Computed values

Within r²SCAN, ZrNbBe2 (space group Amm2) is found to have a ΔHf of -0.07 eV/atom.
Within r²SCAN, Ho6ScSe8 (space group Fm-3m) is found to have a G-modulus of 46 GPa and a Young's modulus E of 115 GPa.
the bct indium (001) surface was studied in r²SCAN, where its γ_surf equals 0.35 J/m². As measured, In (I4/mmm) has a mean surface energy of 0.674 J/m² (high temperature, near melting point).
Within phonons alone in r²SCAN, at 300 K, vasilite (Pd16S7) is found to have an electronic mean free path ℓ at T = 300 K from r²SCAN, with any spin–orbit coupling correction included of 1.9 nm and a ρph(300 K) of 187.29 μΩ-cm.